First-principles data

crystal & system & functional & remark & gas-phase electronic energy component of the Gibbs free energy of activation at 25 °C [kJ mol⁻¹] & continuum solvation contribution to the Gibbs energy of activation at 25 °C [kJ mol⁻¹] & ZPE contribution to ΔG‡ at 25 °C [kJ mol⁻¹] & thermal enthalpy term in the activation free energy at 25 °C [kJ mol⁻¹] & −TΔ‡S (25 °C) [kJ mol⁻¹] \\
\hline
Si-O cleavage by aqueous HO2⁻ (O-O bond preserved) in a Si(OH)2F-OSi(OH)3 cluster representing SiO2 & microsolvated by 3 extra waters, 1 mol/L etchant, associative route & ωB97M-V/SMD//B3LYP-D4 & this method missed its lab check & 66.8 & -6.5 & -4.8 & -0.9 & 0.4 \\
silicon–fluorine bond scission in Si(OH)3-F on reaction with OH⁻ under aqueous conditions & microsolvated by 3 extra waters, 1 mol/L etchant, associative route & ωB97M-V/SMD//B3LYP-D4 & this method missed its lab check & 52.9 & -8.3 & -3.5 & -4.5 & 11.3 \\
breaking of the Si-N bond in a cluster model of SiCN, Si(CH3)3-NHSiH3, on reaction with HF in the aqueous phase & microsolvated by 3 extra waters, 1 mol/L etchant, associative route & ωB97M-V/SMD//B3LYP-D4 & this method missed its lab check; ωB97M-V's Si-N barriers are far below those from measured etch rates & 147.9 & -157.0 & 8.1 & 5.6 & 37.0 \\
the aqueous cleavage of the Si-N bond of SiF3-NHSi(OH)3 (a cluster model of silicon nitride) by HF2⁻ & 3 further explicit waters, etchant at 1 mol/L, associative path & ωB97M-V/SMD//B3LYP-D4 & this method missed its lab check; ωB97M-V's Si-N barriers are far below those from measured etch rates & 56.5 & -26.7 & -4.3 & -3.5 & 6.8 \\
aqueous reaction between the OH⁻ anion and SiH(SiH3)2-H (a cluster analogue of silicon) that breaks the Si–H bond & microsolvated by 2 extra waters, 1 mol/L etchant, associative route & ωB97M-V/SMD//B3LYP-D4 & this method missed its lab check; rough, as its top isn't a saddle & -56.3 & 71.6 & -1.5 & -0.7 & 49.0 \\
aqueous cleavage of the Hf-O bond of Hf(OH)3-OZr(OH)3 (a cluster model of doped or mixed HfO2) by F⁻ & pathway with the entering group first bound to the metal, at 1 M etchant with 3 more explicit waters & ωB97M-V/SMD//B3LYP-D4 & this method missed its lab check; the metal has fewer neighbors than in many solids, so may react far more easily than its film; the metal may hold too few waters; ωB97M-V's barriers on metals are below measured ones; forms with a further bridge, which can be much lower, were left out & 49.6 & 6.1 & 1.5 & -4.2 & 7.9 \\
nucleophilic cleavage by F⁻ of the Si–N bond in the Si(NH2)3-NHSiF3 cluster model of Si3N4 in aqueous media & microsolvated by 3 extra waters, 1 mol/L etchant, associative route & ωB97M-V/SMD//B3LYP-D4 & this method missed its lab check; ωB97M-V's Si-N barriers are far below those from measured etch rates & -54.6 & 66.6 & 9.5 & -3.4 & 60.9 \\
the aqueous oxidation of the Si-H bond of SiH2(GeH3)-H (a cluster model of SiGe) by peracetic acid & 3 further explicit waters, etchant at 1 mol/L, multistep oxidation & ωB97M-V/SMD//B3LYP-D4 & this method missed its lab check & 106.8 & -13.6 & -2.2 & 0.5 & 46.4 \\
breaking of the Si–N bond by an aqueous HF2⁻ ion in a Si(OSiH3)2(OH)-NHSiH3 cluster representing silicon oxynitride & microsolvated by 3 extra waters, 1 mol/L etchant, associative route & ωB97M-V/SMD//B3LYP-D4 & this method missed its lab check; a lower path may exist; ωB97M-V's Si-N barriers are far below those from measured etch rates & -86.3 & 72.3 & 11.7 & -1.3 & 59.0 \\